Computed values

ScZr9In2 (space group P4/mmm, no. 123), Cd_In center, 1 in every 8 substituted by PBEsol => mean density of states in a window of roughly ±0.4 eV centred on E_F 1.084 states/eV per atom
zirconium ruthenium phosphide (space group P31m, no. 157) by rev-vdW-DF2 => mean density of states in a window of roughly ±0.4 eV centred on E_F 0.528 states/eV per atom
Mg2WRh3 (space group P4/mmm), neutral Mg vacancy, 24-atom cell by HISS => mean density of states in a window of roughly ±0.4 eV centred on E_F 0.488 states/eV per atom
HfZr2S3Te3 (space group P1), Se substituting for S (next to 2 Hf and 1 Zr), 1 in 12 by rev-vdW-DF2 => mean density of states in a window of roughly ±0.4 eV centred on E_F 0.227 states/eV per atom
FeNbF6 (space group Fm-3m, no. 225), neutral v_F center, periodic cell with 32 atoms by PBEsol => mean density of states in a window of roughly ±0.4 eV centred on E_F 0.483 states/eV per atom, spin polarization near E_F -98.62 %, total spin magnetic moment of the cell 11 μ_B, largest atomic spin magnetic moment 3.471 μ_B
Hf2MoN3 (space group P-6m2, no. 187), O_N center (site 3 of 3), 1 in every 24 substituted by optB88-vdW => mean density of states in a window of roughly ±0.4 eV centred on E_F 0.528 states/eV per atom
LiLaSn2 (space group Cmcm), Lu substituting for La, 12.5% Lu by r2SCAN+SOC => mean density of states in a window of roughly ±0.4 eV centred on E_F 0.282 states/eV per atom
YAu3Ga2 (space group C2/m) by r2SCAN+SOC => mean density of states in a window of roughly ±0.4 eV centred on E_F 0.324 states/eV per atom
Ti3C2O (space group C2/m, no. 12), neutral v_C center (site 3 of 3), periodic cell with 36 atoms by BEEF-vdW => mean density of states in a window of roughly ±0.4 eV centred on E_F 0.402 states/eV per atom
hexagonal BaFeO3, neutral v_Ba center (site 2 of 2), periodic cell with 30 atoms by r2SCAN => mean density of states in a window of roughly ±0.4 eV centred on E_F 0.095 states/eV per atom, spin polarization near E_F -86.20 %, total spin magnetic moment of the cell 22 μ_B, largest atomic spin magnetic moment 3.844 μ_B
Sc4AlN3 (space group P63/mmc), Si substituting for Al, 16.7% Si by HSE12s => mean density of states in a window of roughly ±0.4 eV centred on E_F 0.188 states/eV per atom
Ca2Pt4AgGa3 (space group P-4m2) by PBEsol => mean density of states in a window of roughly ±0.4 eV centred on E_F 0.363 states/eV per atom
ordered Mg2.5Zn0.5Ga (space group P6_3/mmc, no. 194), In_Zn center, 1 in every 6 substituted by N12 (remark: doubtful) => mean density of states in a window of roughly ±0.4 eV centred on E_F 0.293 states/eV per atom
Ca8As5Se (space group I-4, no. 82) by PBEsol => mean density of states in a window of roughly ±0.4 eV centred on E_F 0.486 states/eV per atom
MoCr4Ir (space group F-43m, no. 216), Au_Ir center, 1 in every 4 substituted by r2SCAN => mean density of states in a window of roughly ±0.4 eV centred on E_F 0.879 states/eV per atom
TaNb2WSe8 (space group Imm2, no. 44), neutral W_Nb center, periodic cell with 24 atoms by r2SCAN (remark: doubtful: the cell's symmetry or starting geometry may have kept it from a lower structure) => mean density of states in a window of roughly ±0.4 eV centred on E_F 0.489 states/eV per atom
AuCu2Zn (space group F222) by HSE06 => mean density of states in a window of roughly ±0.4 eV centred on E_F 0.236 states/eV per atom
Cu3Sn (space group P63/mmc), Ru substituting for Cu, 1 in 18 by PBEsol => mean density of states in a window of roughly ±0.4 eV centred on E_F 0.340 states/eV per atom
NbNi2Al (space group P6_3/mmc, no. 194) by r2SCAN+rVV10 => mean density of states in a window of roughly ±0.4 eV centred on E_F 0.518 states/eV per atom
zircon-type ytterbium orthovanadate, Ti_Yb center, 1 in every 6 substituted by PBEsol+SOC (remark: 4f moments left out) => mean density of states in a window of roughly ±0.4 eV centred on E_F 0.101 states/eV per atom, total spin magnetic moment of the cell 0.965 μ_B, largest atomic spin magnetic moment 0.611 μ_B, largest magnitude of the atomic orbital moment μ_L 0.026 μ_B
Ag4BiSb (space group F-43m, no. 216) by mBEEF (remark: doubtful) => mean density of states in a window of roughly ±0.4 eV centred on E_F 0.399 states/eV per atom
MnRuNiGa (space group F-43m), neutral Mn-on-Ga antisite, 32-atom cell by PBEsol => mean density of states in a window of roughly ±0.4 eV centred on E_F 0.728 states/eV per atom, spin polarization near E_F 51.85 %, total spin magnetic moment of the cell 35.67 μ_B, largest atomic spin magnetic moment 3.230 μ_B
MgMoIr2 (space group P4/mmm, no. 123), W_Mo center, 1 in every 8 substituted by r2SCAN => mean density of states in a window of roughly ±0.4 eV centred on E_F 0.530 states/eV per atom
copper(II) oxide (space group I4/m, no. 87), neutral v_Cu center, periodic cell with 32 atoms by PBEsol => mean density of states in a window of roughly ±0.4 eV centred on E_F 0.526 states/eV per atom